First-principles data

crystal, symmetry, functional, G₀W₀ ionisation potential (IP) [eV], G0W0 electron affinity [eV]
(0001)-oriented Cl14Ge2MgPb surface, P-31c, band alignment in G0W0 (on r2SCAN's bands), 10.02, 5.88